| compound | space group | case | functional | remark | result |
|---|---|---|---|---|---|
| CsAuSe2 | P4/mbm | at 1 GPa | HSE12 | - | calculated E_g^dir 2.434 eV |
| Cd3Mg2SeSTe3 | C2221 | - | hybrid DFT (HSE06) | doubtful: it includes the strain energy of another functional's geometry | formation energy -0.8 eV per atom |
| RuBaN3 | C2/m | - | PET-OMAD-S (machine-learned potential) | - | bulk elastic modulus 57 GPa |
| Fe4ZnGa3 | R-3m | -2.4% uniaxial strain along [1-100], other dimensions held | HISS | - | calculated E_g 0.0 eV |
| CrAgCuO4 | I-4 | - | DFT (PBEsol) | - | effective mass of electrons 0.59 mₑ |
| MnGe2SSe2 | Imm2 | - | MACE-MPA-0 (machine-learned potential) | without LO-TO splitting | top zone-centre optical mode 198 cm⁻¹ |
| Al5NP2As2 | R3m | - | revTPSS | - | calculated E_g 0.2 eV |
| CuZnF5 | C2/m | - | SevenNet-0 (machine-learned potential) | without LO-TO splitting | top zone-centre optical mode 561 cm⁻¹ |
| Sc4TaCd5 | P4/mmm | - | hybrid DFT (HSE06) | - | lowest zone-center optical phonon frequency (negative if imaginary) 56.94 cm⁻¹ |
| Pb4Ag3AuBa2 | P-4m2 | - | DFT (PBEsol) | - | density of states N(E) averaged over approximately E_F ± 0.2 eV 0.514 states/eV per atom |
| Ga2Ni4FeMn | P4/mmm | - | MACE-MPA-0 (machine-learned potential) | - | formation energy -0.3 eV per atom |
| ZrPt2TeSe5 | Cm | - | DFT (PBEsol) | - | calculated E_g^dir 0.402 eV |
| SnH3Cl | Cmc21 | - | vdW-DF | - | effective mass of electrons 0.55 mₑ |
| Zr4LiC2Bi | P-6m2 | - | MACE-MPA-0 (machine-learned potential) | - | formation energy -0.5 eV per atom |
| Lu5Se4S | I4/mmm | - | DFT (r2SCAN) | - | density of states N(E) averaged over approximately E_F ± 0.2 eV 0.350 states/eV per atom |
| Ag14RuCo | Cmmm | - | hybrid DFT (HSE06) | doubtful: it includes the strain energy of another functional's geometry | formation energy 0.2 eV per atom |